According to rev-vdW-DF2, the band of the O-H stretch of hydrogen-bonded OH bonded to Si (the higher in wavenumber of 2 such; 2 modes per cell) at the reacting site before the step O-H* + HfCl4 → O-HfCl3* + HCl on α-quartz SiO<sub>2</sub>(0001), geminal silanol density 9.7 nm⁻² (simulation cell of 1.4 nm²) (remark: such values missed their lab check in r2SCAN+rVV10) has a harmonic wavenumber (intensity-weighted mean) of 3412 cm-1.
At the r2SCAN+rVV10 level, the band of the Ge-O stretch of O bonded to Ge and Mo (one mode per cell) at the reacting site before the step MoO2Cl* → MoO2* + Cl* (earlier: MoO2Cl2 dissociates at its bond to Cl) on p(2×2) asymmetric-dimer phase of bare Ge(100) (simulation cell of 1.3 nm²) shows a harmonic wavenumber of 490 cm-1.
At the PBEsol level, the band of the rock of NH2 bonded to Si (mixed with the antisymmetric Si-N stretch of NH bonded to two Si; the 3rd highest in wavenumber of 3 such; one mode per cell) at the reacting site before the step N-H* + N-Hf(NH2)3* → (N)2Hf(NH2)2* + NH3 (earlier: HfCl4 binds at N-H and loses Cl as HCl, then NH3 replaces the grafted group's Cl with NH2, releasing HCl (three times)) on β-Si<sub>3</sub>N<sub>4</sub>(0001) with 6.0 NH<sub>2</sub>/nm² and 6.0 NH/nm² (simulation cell of 1.5 nm²) (remark: such values missed their lab check in r2SCAN+rVV10; less sure, as it couples to atoms that were held) shows a harmonic wavenumber of 886 cm-1.